Within HSE06 + spin-orbit coupling, LiBaSb in P63/mmc is found to have a undoped Seebeck coefficient with scattering by density of states (600 K) of 550 μV/K and a undoped Seebeck coefficient with scattering by density of states (900 K) of 374 μV/K. Within r2SCAN + spin-orbit coupling, NaSmSe$_2$ in #166 is found to have a undoped Seebeck coefficient with scattering by density of states (900 K) of -608 μV/K. Within HSE06 + spin-orbit coupling, InGaAsP in R3m is found to have a undoped Seebeck coefficient with scattering by density of states (300 K) of -962 μV/K, a undoped Seebeck coefficient with scattering by density of states (600 K) of -518 μV/K and a undoped Seebeck coefficient with scattering by density of states (900 K) of -352 μV/K. Within HSE06 + spin-orbit coupling, InI in #63 is found to have a undoped Seebeck coefficient with scattering by density of states (900 K) of -285 μV/K.